Compound; Symmetry; System; Method; Mean transverse strain [%]
Fe6PtGe; No. 123; -2.4% uniaxial strain along [001]; PBE; 1.083
Cr3Fe3Sn2; No. 187; +1% uniaxial strain along [0001]; PBE; -0.272
Sc3Al2N5; No. 166; -0.5% uniaxial strain along [0001]; PBEsol; 0.083
Tc2Al; No. 139; -0.75% uniaxial strain along [001]; PBEsol; 0.270
YScN2; No. 123; +1% uniaxial strain along [110]; PBEsol; -0.196
Mg2ZnO3; No. 164; -0.8% uniaxial strain along [0001]; r2SCAN; 0.164
germanium; No. 96; -0.75% uniaxial strain along [110]; PBE; 0.206
Li2CdZnP2; No. 160; -1.5% uniaxial strain along [1-100]; PBE; 0.312
B2TaNbO8; No. 119; +2% uniaxial strain along [110]; LDA; -0.631
Cs3BiSbBr9; No. 156; +1.2% uniaxial strain along [1-100]; PBE; -0.307
In2GaAlAs4; R3m; -0.75% uniaxial strain along [0001]; LDA; 0.175
tetragonal zirconium oxysulfide; -; -3% uniaxial strain along [110]; PBEsol; 0.797